Simulation summary

formula  space group  functional  result
BiRuO3  R3c  PW91  D(E) averaged from about 0.2 eV below to about 0.2 eV above E_F 0.621 states/eV per atom
Ga5InP6  P3m1  r²SCAN0  calculated lowest direct band-gap energy E_dir 2.915 eV